Calculated properties

Formula, Functional, Specific interface energy γi [J m-2]
GdSi2/SiGe(001), r²SCAN, 0.601
Cd/ZnTe(001), r²SCAN, 0.232
Re on AlSb(110), r²SCAN, 1.33
Zr5Si3/Si(111), r²SCAN, 0.986
Cd on CdSe(000-1), r²SCAN, 0.302
PdGe/CdZnTe2(110), r²SCAN, 0.686
Bi/InAlAs2(001), r²SCAN, 0.717
CoSi2 on GaAs(110), r²SCAN, 1.46
Dy/InAs(001), r²SCAN, -3.32
Er5Si3 on Si(111), r²SCAN, 0.700
Ir on InAlAs2(001), r²SCAN, 0.723
Nb3Ge/Ge(110), r²SCAN, 0.671